Calculated properties

Q: What does r2SCAN give for In₂BiTe (Cmcm)?
A: The density of states within about 0.2 eV of the Fermi level is 0.289 states/eV per atom.

Task: estimate the N12 result for Fe3Ni5 (R3m).
Answer: density of states within about 0.2 eV of the Fermi level 1.270 states/eV per atom, spin polarisation near the Fermi level -54.06 % and largest spin moment on one atom 2.384 μB

Q: What does HSE06 give for the (001) surface of CaIrGaAl (C2/m) (14.2 Å film)?
A: The density of states within about 0.2 eV of the Fermi level is 0.316 states/eV per atom.

Task: estimate the r2SCAN+SOC result for the (100) CaScTiPt₂ surface (I4̄m2) (d_slab = 13.1 Å).
Answer: density of states within about 0.2 eV of the Fermi level 0.904 states/eV per atom

Q: What does HSE06 give for the (11-20) surface of NiCu5 (P-3m1) (5.0 Å film)?
A: The density of states within about 0.2 eV of the Fermi level is 0.249 states/eV per atom, the spin polarisation near the Fermi level is -2.86 % and the largest spin moment on one atom is 1.060 μB.

Q: What does r2SCAN give for the (001) VP₄ surface (C2/m) (d_slab = 14.6 Å)?
A: The density of states within about 0.2 eV of the Fermi level is 0.308 states/eV per atom.

Task: estimate the HSE06 result for the (101) Sc₅Ru₄Rh surface (P4/mmm) (d_slab = 9.3 Å).
Answer: density of states within about 0.2 eV of the Fermi level 0.529 states/eV per atom

Q: What does optB88-vdW give for PdRuF₆ (R3̄)?
A: The density of states within about 0.2 eV of the Fermi level is 1.035 states/eV per atom, the spin polarisation near the Fermi level is 19.45 % and the largest spin moment on one atom is 1.044 μB.